With DFT (r2SCAN), we obtain for MgMnTiO4 (Imma) a formation energy of -2.80 eV per atom. With r2SCAN+rVV10, we obtain for orthorhombic Bi2SiO5 (Cmc2_1) a formation energy of -2.04 eV per atom.